Formula, Space group, Functional, Result
In₄AlPSb₄, Imm2, MACE-MPA-0 (machine-learned potential), lowest optical phonon at the zone centre (negative if imaginary) 37.41 cm⁻¹
ScRh₃C, Pm3̄m, PBEsol, calculated gap between filled and empty levels 0.000 eV